Simulation summary

| Compound | Symmetry | Case | Theory | Remark | Highest phonon wavenumber at q = 0 (without LO–TO splitting) [1/cm] |
|---|---|---|---|---|---|
| Cd5SSeTe3 | R3m | +1.6% uniaxial strain along [0001] | DFT-PBEsol | without LO-TO splitting | 262 |